Calculated properties

crystal & symmetry & case & theory & remark & E$_{form}$ [eV] \\
\hline
diamond cubic Si & Fd-3m & neutral Cu interstitial, 32-atom cell, from the pure elements & PBE & doubtful: it includes the strain energy of another functional's geometry & 1.61 \\
triclinic ScGaGeSiO$_{7}$ & P1 & V$_{\mathrm{O}}^{0}$ (site 5 of 7), 33-atom cell, from the pure elements & SevenNet-0 (machine-learned potential) & - & 4.08 \\
rhombohedral Sb$_{2}$Se$_{2}$Te & R-3m & V$_{\mathrm{Te}}^{0}$, 35-atom cell, from the pure elements & PBE+D3(BJ) & - & 1.85 \\
trigonal Ba$_{3}$N & P-31m & V$_{\mathrm{Ba}}^{0}$, 24-atom cell, Ba-rich & MACE-MPA-0 (machine-learned potential) & - & 0.71 \\